Simulation summary

ordered SnS1.25Se0.5Te0.25 in P3m1, [11-20] axis strained uniaxially by -0.75% by SOGGA => density of states within about 0.4 eV of the Fermi level 0.162 states/eV per atom
Ag5Al6 in Immm by MS0 => density of states within about 0.4 eV of the Fermi level 0.310 states/eV per atom
RuIn2 in I4/mcm, on the lattice of RuSn2 by DFT (r2SCAN) => density of states within about 0.4 eV of the Fermi level 0.517 states/eV per atom, shear modulus (Hill average) 66.29 GPa, Young's modulus (Hill average) 152.7 GPa, elastic constant C11 136.5 GPa, elastic constant C12 73.71 GPa, elastic constant C13 17.80 GPa
Lu2Ge2Te7 in C2/m by r2SCAN-L => density of states within about 0.4 eV of the Fermi level 0.370 states/eV per atom